First-principles data

* Sc₂CBr₂ (space group R3̄m, No. 166): r2SCAN+rVV10 shifted to the HSE06 gap theoretical absorption onset relative to the band gap 0.51 eV, threshold energy for direct absorption of 10 per micrometer 2.05 eV, direct absorption coefficient at 589 nm 19 per μm, ideal solar cell efficiency for a 0.5 μm thick absorber with direct absorption only 15.6 %